First-principles data

r2SCAN predicts that BaCa₂O₃ (P3̄m1, #164) has a barium electric field gradient (Vzz) of -20.8 ×10²¹ V/m², an asymmetry parameter η of the Ba EFG tensor of 0.00, a modulus of the barium nuclear quadrupole coupling e²Qq/h of 119 MHz, a max. NQR freq. (Ba) of 59.3 MHz, a calcium electric field gradient (Vzz) of 1.34 ×10²¹ V/m² and an asymmetry parameter η of the Ca EFG tensor of 0.00.

r2SCAN shifted to the HSE06 gap gives GdTa₄O₁₂ (Pm, #6) a computed E_onset − Eg of 0.07 eV, a threshold energy for direct absorption of 10 per micrometer of 1.60 eV, an α_dir(589 nm) of 7.2 per μm and a maximum theoretical PV efficiency for a 0.5-micrometer-thick absorber (direct absorption only) of 29.4 %.

r2SCAN predicts that Zr2Pd2GaBi (I-42d) has a cell volume per atom of 21 Å^3/atom.

r2SCAN gives ScPt₂Au (I4̄m2, #119) an unscreened free-electron (Drude) plasma energy of 3.93 eV, a minimum principal-axis bare plasma energy ħω_p,min of 3.17 eV, an energy of the lowest-lying plasmon of 10.74 eV, a solar absorptivity of the opaque material of 47 %, a visible light transmittance of a 10 nm film of 17 % and a hyperbolic window width of 0.00 eV.

r2SCAN gives ScHfZnGa (P4mm, #99) a Fermi-level density of states of 0.25 per eV per atom.

r2SCAN+rVV10 predicts that Mg₇Bi₃N₂ (Cmmm, #65) has a mean ε2 over 800–2500 nm (interband only, no Drude term) of 5.6.

r2SCAN gives Sc₂Zr₃Ru₂ (C2/m, #12) a scandium electric field gradient (Vzz) of 2.26 ×10²¹ V/m², an asymmetry parameter η of the Sc EFG tensor of 0.23, a modulus of the scandium nuclear quadrupole coupling e²Qq/h of 12.0 MHz, a max. NQR freq. (Sc) of 2.56 MHz, a ruthenium electric field gradient (Vzz) of -4.22 ×10²¹ V/m² and an asymmetry parameter η of the Ru EFG tensor of 0.67.

HSE06 predicts that YPSe3S (P-1) has a computed band gap Eg of 2.4 eV.

r2SCAN+U gives Ce₃ZrO₇ (Cmcm, #63) a Zr–O nearest-neighbor distance of 2.10 Å and a Ce–O nearest-neighbor distance of 2.27 Å.

r2SCAN gives SrCa₂LaIn₄ (R3̄m, #166) a bulk modulus B0 of 39 GPa.

r2SCAN predicts that Zr₂Mo₃Cr (R3̄m, #166) has a Néel temperature of 525 K, a T_ord (mean field) of 697 K, a Weiss temperature θW of -100 K, a magnon bandwidth of 338 meV and a maximum spin-wave velocity of 93 km/s.

r2SCAN predicts that Ni₉Sb₂As (P4/mmm, #123) has a Ni-site μ_spin magnitude (incl. SOC) of 0.15 Bohr magnetons and a net spin magnetisation including spin-orbit coupling of 1.32 μB per formula unit.